DFT results

At the r2SCAN ΔSCF on r2SCAN+rVV10 geometries level, a C atom (in C9H23HfN3; bonded to 3 H and C; one of 3 alike) of the adsorbed product of the step O-Hf(NEtMe)3* + O → O-Hf(NEtMe)2(NMeCHMe)* + OH (earlier: Hf(NEtMe)4 binds at O-H and loses NEtMe as HNEtMe) on hydroxylated monoclinic HfO2(-111), with 2.3 terminal OH and 2.3 bridging OH per nm² (coverage 0.76 per nm²) (remark: not checked against measurements; the product may have lower forms) shows a core-level C 1s binding-energy shift (relative to C bonded to 3 H and C in gaseous Hf(NEtMe)4) of -0.34 eV, an initial-state part of the C 1s shift (relative to C bonded to 3 H and C in gaseous Hf(NEtMe)4) of 0.81 eV and a final-state (screening) part of the C 1s shift (relative to C bonded to 3 H and C in gaseous Hf(NEtMe)4) of -1.15 eV.
At the HSE06 ΔSCF on r2SCAN+rVV10 geometries level, a C atom (in CH3Al; bonded to 3 H and Al) of the adsorbed product of the step O-H* + O-AlMe2* → (O)2AlMe* + CH4 (earlier: AlMe3 monomer binds at O-H and loses Me as CH4) on (0001)-oriented α-Al₂O₃ with its surface hydroxylated to 15.3 bridging OH per nm² (areal coverage of 0.73 per square nanometer) (remark: not checked against measurements; the product may have lower forms) shows a core-level C 1s binding-energy shift (relative to C bonded to 3 H and Al in gaseous AlMe3) of -1.67 eV.
At the HSE06 ΔSCF on r2SCAN+rVV10 geometries level, a C atom (in C2H2; bonded to H and C, and to Si of the surface) of reacted C2H2 (turned into C3H5 (with CH3 from the slab, on Si)) on α-cristobalite SiO2(101) with 2.4 OSiMe3 and 2.4 OH per nm² (coverage 0.61 per nm²) (remark: not checked against measurements; one of several forms of this termination; other products may be lower) shows a core-level C 1s binding-energy shift (relative to C bonded to H and C in gaseous C2H2) of -2.99 eV.
According to r2SCAN ΔSCF on r2SCAN+rVV10 geometries, a C atom (in C5H9O2; bonded to 3 H and C; one of 3 alike) of reacted tBuCOOH (split into C5H9O2 (on Zr) and H (on O)) on (-111)-oriented monoclinic ZrO₂ after surface hydroxylation (4.5 × 10¹⁴ OH/cm² in bridging sites) (areal coverage of 0.75 per square nanometer) (remark: not checked against measurements; other products may be lower) has a core-level C 1s binding-energy shift (relative to C bonded to 3 H and C in gaseous tBuCOOH, a mean over 3 such atoms) of -0.83 eV, an initial-state part of the C 1s shift (relative to C bonded to 3 H and C in gaseous tBuCOOH, a mean over 3 such atoms) of 0.03 eV and a final-state (screening) part of the C 1s shift (relative to C bonded to 3 H and C in gaseous tBuCOOH, a mean over 3 such atoms) of -0.86 eV.
At the PBEsol ΔSCF on r2SCAN+rVV10 geometries level, a C atom (in C11H20O2; bonded to O and 2 C, and to N of the surface) of reacted 2,2,6,6-tetramethyl-3,5-heptanedione (enol) (inserted into a surface Si-N bond) on amorphous Si₃N₄ slab terminated by NH₂ (4.3 nm⁻²) and NH (4.3 nm⁻²) (areal coverage of 0.43 per square nanometer) (remark: not checked against measurements; one small patch, and a learned potential made the glass; the surface is metastable, as it has a lower form; other products may be lower) shows a core-level C 1s binding-energy shift (relative to C bonded to O and 2 C in gaseous Hthd, 1.25, 1.43 and 1.53 Å from its heavy neighbours) of -1.10 eV.
At the PBEsol ΔSCF on r2SCAN+rVV10 geometries level, a C atom (in a molecule with no bond to the surface; bonded to 3 H and C; one of 3 alike) of intact adsorbed GaEt3 on clean CoSi₂(111) surface with Si–Co–Si trilayer termination (areal coverage of 0.91 per square nanometer) (remark: not checked against measurements; at best metastable, as a reacted form is lower) shows a core-level C 1s binding-energy shift (relative to C bonded to 3 H and C in gaseous GaEt3, after adding the adsorbate-free surface's work function) of -1.62 eV.
According to RPBE ΔSCF on r2SCAN+rVV10 geometries, a C atom (in CH3O; bonded to 3 H and O) of reacted SiMe3(OMe) (split into C3H9Si (on Si and Ti) and CH3O (on Ti)) on clean C54 TiSi₂(001) surface (areal coverage of 0.64 per square nanometer) (remark: not checked against measurements; the thin slab distorts; the surface is metastable, as it has a lower form; other products may be lower) has a core-level C 1s binding-energy shift (relative to C bonded to 3 H and O in gaseous SiMe3(OMe), after adding the adsorbate-free surface's work function) of -1.82 eV.
According to PBEsol ΔSCF on r2SCAN+rVV10 geometries, a C atom (bonded to H and 2 C, and to N of the surface) of intact adsorbed RuCp2 on clean (10-10)-oriented GaN surface (areal coverage of 1.01 per square nanometer) (remark: not checked against measurements; partly dissociated, with a bond stretched by over 18%) has a core-level C 1s binding-energy shift (relative to C bonded to H, 2 C and Ru in gaseous RuCp2) of 0.42 eV.
At the HSE06 ΔSCF on r2SCAN geometries level, a pair made of a C-on-O substitution and an Y-on-Zr substitution in ordered Hf₀.₅Zr₀.₅O₂ (Pc, monoclinic) (polar orthorhombic phase, Hf and Zr in alternate (001) planes, charge -1, on the O site with 2 Hf at 2.13 to 2.25 Å and 2 Zr at 2.13 to 2.26 Å, atom: C with 1 O at 1.59 Å, 2 Hf at 2.11 to 2.32 Å, 1 Zr at 2.12 Å and 1 Y at 2.45 Å, part of the defect) (remark: such values missed their lab check) shows a core-level C 1s binding-energy shift (relative to C on O's site at charge -2) of 2.62 eV.
According to PBEsol ΔSCF on r2SCAN+rVV10 geometries, a C atom (in C2H5; bonded to 2 H and C, and to Si of the surface) of reacted AlEt3 (split into C4H10AlF (with F from the slab, on F) and C2H5 (on Si)) on Si(100)-(2×1) with the dangling bond of every dimer atom saturated by one F (areal coverage of 0.85 per square nanometer) (remark: not checked against measurements; other products may be lower) has a core-level C 1s binding-energy shift (relative to C bonded to 2 H, C and Al in gaseous AlEt3) of 0.46 eV.
According to PBEsol ΔSCF on r2SCAN+rVV10 geometries, a C atom (bonded to F and 2 C, and to Al of the surface) of intact adsorbed hexafluorobutadiene on clean (10-10)-oriented AlN surface (areal coverage of 1.08 per square nanometer) (remark: not checked against measurements; at best metastable, as a reacted form is lower) has a core-level C 1s binding-energy shift (relative to C bonded to 2 C and F in gaseous C4F6) of -2.65 eV.
At the PBEsol ΔSCF on r2SCAN+rVV10 geometries level, a C atom (bonded to 3 H and C; one of 2 alike) of intact adsorbed acetylacetone (enol) on bare Pd(111) surface (areal coverage of 0.95 per square nanometer) (remark: not checked against measurements) shows a core-level C 1s binding-energy shift (relative to C bonded to 3 H and C in gaseous Hacac, a mean over 2 such atoms, after adding the adsorbate-free surface's work function) of -1.43 eV.
At the r2SCAN ΔSCF on HSE06 geometries level, a C atom (bonded to 3 Si at 1.77 to 1.79 Å; 2.1 Å from the defect's centre; 2.0 Å into the 4H-SiC from the interface) at a Si vacancy (charge -2; spin moment 2 μB; 3.8 Å into the 4H-SiC from the interface) in a stack of SiO₂/4H-SiC(11-20) interface (remark: atoms' shifts narrowly missed their lab check; one small model of the interface; the mean of any spin-split line) shows a core-level C 1s binding-energy shift (relative to the mean line inside the 4H-SiC without the defect) of -2.54 eV.
At the r2SCAN ΔSCF on r2SCAN+rVV10 geometries level, a C atom (in C2H3O; bonded to O and C, and to O of the surface) of reacted acetic acid (split into C2H3O (on O and Pt) and OH (on Pt)) on Pt(111)-(2×2) with 0.25 ML of O in fcc sites (areal coverage of 0.94 per square nanometer) (remark: not checked against measurements; other products may be lower) shows a core-level C 1s binding-energy shift (relative to C bonded to 2 O and C in gaseous AcOH, after adding the adsorbate-free surface's work function) of -2.39 eV, an initial-state part of the C 1s shift (relative to C bonded to 2 O and C in gaseous AcOH, after adding the adsorbate-free surface's work function) of 1.03 eV and a final-state (screening) part of the C 1s shift (relative to C bonded to 2 O and C in gaseous AcOH, after adding the adsorbate-free surface's work function) of -3.42 eV.
At the PBEsol ΔSCF on r2SCAN+rVV10 geometries level, a C atom (bonded to H, 2 C and Mo; C-C 1.39 to 1.42 Å, C-Mo 2.42 Å; one of 5 alike) of intact adsorbed Mo(C6H6)2 on bare W(110) (coverage 0.88 per nm²) (remark: not checked against measurements; partly dissociated, with a bond stretched by over 18%; a charge-transfer final state, so the main line may lie higher) shows a core-level C 1s binding-energy shift (relative to C bonded to H, 2 C and Mo in gaseous Mo(C6H6)2, after adding the adsorbate-free surface's work function) of -0.08 eV.
According to r2SCAN ΔSCF on r2SCAN+rVV10 geometries, a C atom (in C2H5; bonded to 2 H and C, and to Zn of the surface) of reacted GaEt3 (split into C4H10Ga (on O) and C2H5 (on Zn)) on (0001)-oriented wurtzite-phase ZnO, surface-hydroxylated to 5.6 bridging OH groups/nm² (areal coverage of 0.92 per square nanometer) (remark: not checked against measurements; the slab has an unscreened polarization field; other products may be lower) has a core-level C 1s binding-energy shift (relative to C bonded to 2 H, C and Ga in gaseous GaEt3) of -3.24 eV, an initial-state part of the C 1s shift (relative to C bonded to 2 H, C and Ga in gaseous GaEt3) of -1.70 eV and a final-state (screening) part of the C 1s shift (relative to C bonded to 2 H, C and Ga in gaseous GaEt3) of -1.54 eV.